Computed values

optB88-vdW//rev-vdW-DF2 predicts that HCl on the Al-terminated (110) surface of D0₂₃ ZrAl3 (remark: the same calculation in rev-vdW-DF2 missed its lab check) has an adsorption energy (negative if bound) of -0.29 eV.
r2SCAN+rVV10 gives EtSH adsorbed on bare anatase TiO2(001) (coverage 0.78 per nm², intact) (remark: not checked against measurements; the real surface's reconstruction is left out; the surface is metastable, as it has a lower form; at best metastable, as a reacted form is lower in r2SCAN+rVV10; a bond of the surface opens) an adsorption energy (negative if bound) of -1.12 eV.
r2SCAN+rVV10 in VASP predicts that MoCl5 on bare TiN(111) (Ti termination) (coverage 1.08 per nm², intact) (remark: this method missed its lab check; may include a change of the slab's magnetic state; the slab's magnetism is unchecked; the slab's magnetism is probably much exaggerated; at best metastable, as a reacted form is lower in r2SCAN+rVV10) has an adsorption energy (negative if bound) of -9.14 eV.
optB88-vdW//rev-vdW-DF2 predicts that CH3CH(CH3)OH adsorbed on a (0001) ruthenium surface already carrying 2.5 acetylacetonate groups per square nanometer (1.59 nm² cell, acac: acetylacetonate) (remark: the same calculation in rev-vdW-DF2 missed its lab check on clean surfaces) has an adsorption energy (negative if bound) of -1.12 eV.
r2SCAN+rVV10//rev-vdW-DF2 predicts that Al(N(CH3)2)3 adsorbed on Al/Sc-terminated Al3Sc(111) precovered with 6.9 Cl per nm² (2.03 nm² cell) (remark: the same calculation in rev-vdW-DF2 missed its lab check on clean surfaces; the layer rearranges into a higher form than its reference, and a lower one may exist) has an adsorption energy (negative if bound) of -1.41 eV and a change in adsorption energy from the clean surface (positive if weaker) of 0.72 eV.
RPBE//rev-vdW-DF2 gives H2 on Al/Ir-terminated IrAl(110) with 7.8 preadsorbed Cl atoms/nm² (1.02 nm² cell) (remark: the same calculation in rev-vdW-DF2 missed its lab check on clean surfaces) an adsorption energy (negative if bound) of 0.01 eV.
r2SCAN+rVV10//rev-vdW-DF2 gives CoCl2* on Co/Si-terminated CoSi(100) precovered with 3.4 N(CH3)2/nm² (1.17 nm² cell) (remark: the same calculation in rev-vdW-DF2 missed its lab check on clean surfaces; the energy of spin polarization is rev-vdW-DF2's; the slab's lower magnetic state isn't used) an adsorption energy (negative if bound) of -2.91 eV and a change in adsorption energy from the clean surface (positive if weaker) of 0.53 eV.
RPBE//rev-vdW-DF2 predicts that TaCl5 adsorbed on the Al-terminated Al3Ta(110) surface pre-covered by 17.9 Ta nm⁻² (1.4 nm² cell) (remark: the same calculation in rev-vdW-DF2 missed its lab check on clean surfaces; an adsorbed state may be short-lived; it may split as it lands) has an adsorption energy (negative if bound) of -4.89 eV and a change in adsorption energy from the clean surface (positive if weaker) of -3.96 eV.
rev-vdW-DF2 predicts that SiH3CH3 adsorbed on Si-terminated PtSi(011) (axes b < a < c) precovered with 3.8 CH2CHCH2 per nm² (1.58 nm² cell) (remark: this method missed its lab check on clean surfaces) has an adsorption energy (negative if bound) of -0.37 eV and a change in adsorption energy from the clean surface (positive if weaker) of -0.06 eV.
ωB97M-V//r2SCAN+rVV10 gives Ta(NtBu)(NEt2)3 adsorbed on bare In0.5Ga0.5As(110) (coverage 0.51 per nm², intact) (remark: the same calculation in r2SCAN+rVV10 missed its lab check; the alloy is an ordered stand-in) an adsorption energy (negative if bound) of -1.73 eV.
rev-vdW-DF2 predicts that SiH3N(CH3)2 on the Si/Ti-terminated (0001) surface of Ti5Si3 (remark: this method missed its lab check; the program warned about an electronic state) has an adsorption energy (negative if bound) of -3.05 eV and a formation energy (against CH4(g), NH3(g), SiH4(g) and H2(g)) of -1.43 eV.
RPA@PBEsol//r2SCAN+rVV10 gives MoF6 adsorbed on bare monoclinic HfO2(001) (coverage 0.95 per nm², intact) (remark: not checked against measurements; partly dissociated, with a bond stretched by over 18%; the surface is metastable, as it has a lower form; at best metastable, as a reacted form is lower in r2SCAN+rVV10; a bond of the surface opens) an adsorption energy (negative if bound) of -2.89 eV.
HSE06-D3//r2SCAN+rVV10 gives RuO4 on the bare GaAs(110) surface (coverage 0.74 per nm², intact) (remark: the same calculation in r2SCAN+rVV10 missed its lab check; partly dissociated, with a bond stretched by over 18%; a bond of the surface opens) an adsorption energy (negative if bound) of -3.06 eV.
optB88-vdW//rev-vdW-DF2 predicts that SiCl3CH2CHCH2* on NiSi(010) (Ni/Si termination, cell with b < a < c) (remark: the same calculation in rev-vdW-DF2 missed its lab check) has an adsorption energy (negative if bound) of -2.11 eV and a formation energy (against CH4(g), SiH4(g), HCl(g) and H2(g)) of -1.80 eV.
r2SCAN+rVV10 predicts that acetic acid adsorbed on chlorinated α-Al2O3(0001), with 5.1 terminal Cl and 5.1 bridging OH per nm² (coverage 0.73 per nm², intact) (remark: not checked against measurements) has an adsorption energy (negative if bound) of -1.17 eV.
r2SCAN+rVV10//rev-vdW-DF2 gives CH3OH on Ir(211) with 1.6 preadsorbed MeCp ligands per nm² (1.82 nm² cell) (remark: the same calculation in rev-vdW-DF2 missed its lab check on clean surfaces) an adsorption energy (negative if bound) of -0.97 eV.